| compound | symmetry | system | functional | computed bandgap [eV] |
|---|---|---|---|---|
| Ta2V0.75Fe0.25O6 | #136 | statistically disordered mixed crystal | HSE06 | 1.58 |
| ZnSnSb0.5As1.5 | #122 | statistically disordered mixed crystal | HSE06 | 0.57 |